Calculated properties

Within SevenNet-0 (machine-learned potential), Co3Cd2 [P4/mmm] (remark: doubtful: it relaxed to a cell whose proportions differ from the given one's by over 8%) is found to have a shear modulus (Hill average) of 44.77 GPa, a Young's modulus (Hill average) of 118.8 GPa, an elastic constant C11 of 197.8 GPa, an elastic constant C12 of 80.80 GPa, an elastic constant C13 of 91.54 GPa and an elastic constant C33 of 127.3 GPa. CsCuF6 [R-3] was studied in PBEsol, where its shear modulus (Hill average) equals 4.78 GPa, its Young's modulus (Hill average) equals 12.72 GPa, its elastic constant C11 equals 20.19 GPa, its elastic constant C12 equals 8.42 GPa, its elastic constant C13 equals 5.83 GPa and its elastic constant C33 equals 32.64 GPa. Within rigid-ion Morse (force field), TiGeSi2O8 [Pm] is found to have a shear modulus (Hill average) of 133.9 GPa, a Young's modulus (Hill average) of 346.5 GPa, a Poisson's ratio (Hill average) of 0.294, a longitudinal speed of sound in a polycrystal of 9.961 km/s, a transverse speed of sound in a polycrystal of 5.380 km/s and an elastic Debye temperature of 855.9 K. Within GFN1-xTB (tight binding), GaAl3P3Bi [R3m] is found to have a shear modulus (Hill average) of 25.07 GPa, a Young's modulus (Hill average) of 65.61 GPa, an elastic constant C11 of 93.98 GPa, an elastic constant C12 of 43.61 GPa, an elastic constant C13 of 34.16 GPa and an elastic constant C33 of 102.4 GPa. Cs4Au2PBi [Amm2] was studied in MACE-MPA-0 (machine-learned potential), where its shear modulus (Hill average) equals 3.86 GPa, its Young's modulus (Hill average) equals 10.52 GPa, its Poisson's ratio (Hill average) equals 0.363, its longitudinal speed of sound in a polycrystal equals 1.770 km/s, its transverse speed of sound in a polycrystal equals 0.821 km/s and its elastic Debye temperature equals 79.03 K. LaLuCu2O4 [P-3m1] was studied in r2SCAN, where its shear modulus (Hill average) equals 29.59 GPa, its Young's modulus (Hill average) equals 82.02 GPa, its elastic constant C11 equals 169.5 GPa, its elastic constant C12 equals 71.09 GPa and its elastic constant C13 equals 92.82 GPa. Within PET-OMat-S (machine-learned potential), InAgS [R-3m] is found to have a shear modulus (Hill average) of 8.75 GPa, a Young's modulus (Hill average) of 24.08 GPa, an elastic constant C11 of 38.01 GPa, an elastic constant C12 of 28.89 GPa, an elastic constant C13 of 17.82 GPa and an elastic constant C33 of 98.20 GPa. Co2Pt5Ni3 [C2/m] was studied in EAM (force field), where its shear modulus (Hill average) equals 59.99 GPa, its Young's modulus (Hill average) equals 165.1 GPa, its Poisson's ratio (Hill average) equals 0.376, its longitudinal speed of sound in a polycrystal equals 4.266 km/s, its transverse speed of sound in a polycrystal equals 1.903 km/s and its elastic Debye temperature equals 273.8 K.